Computed values

Ce1 Cs1 S4 Sn1 (space group P21/m) by r²SCAN+rVV10 -> formation enthalpy -1.5 eV per atom
Fe1 In1 O6 Zn3 (space group R3m) by r²SCAN+U -> formation enthalpy -1.8 eV per atom
Cl6 Cu2 Mn1 (space group P21/c) by r²SCAN+U -> formation enthalpy -1.0 eV per atom
Au2 Hf1 Pt1 (space group Pmmn) by r2SCAN -> formation enthalpy -0.7 eV per atom
Li4 Ni1 O16 P4 V3 (space group Pm) by r²SCAN+U -> formation enthalpy -2.5 eV per atom
Ag2 Al1 Pd3 (space group Cmmm) by r2SCAN -> formation enthalpy -0.4 eV per atom
Mn1 Rh9 Ta2 (space group P4/mmm) by r2SCAN -> formation enthalpy -0.5 eV per atom
Al1 Ca8 Cu2 (space group C2/m) by r2SCAN -> formation enthalpy 0.0 eV per atom